According to r2SCAN+rVV10//rev-vdW-DF2, the reaction CH2CC* + O* → CHCC* + OH* on W(110) (remark: the same calculation in rev-vdW-DF2 missed its lab check) has an activation barrier from reactants adsorbed at infinite separation of 1.80 eV.
According to r2SCAN + T-matrix and Boltzmann transport, an O atom occupying an As lattice site in cubic BAs (F$\bar{4}$3m, cubic) (net charge -1, 2 unpaired e⁻, O relaxes away from the ideal site, 1E20 defects/cc, no scattering by free electrons or holes) (remark: this method missed its lab check on dopants that give free carriers; leaves out scattering by the defect's spin or reorientation) has a relative reduction in κ$_{ph}$ (300 K) of 92 % and an increase in inverse thermal conductivity at 300 K of 8.2 m K/kW.